Q: What does DFT-HSE06 give for an O vacancy with Mg in place of Hf beside it near the interface of amorphous HfO2 on amorphous In2O3 (0.6 Å from interface 1 on the amorphous In2O3 side) (remark: one site in one model; one charge is only metastable; a nearby site is lower; a lower state of another sort isn't counted; this method missed its lab check)?
A: The 0/-1 trap level above the valence band edge of amorphous In2O3 is 3.33 eV.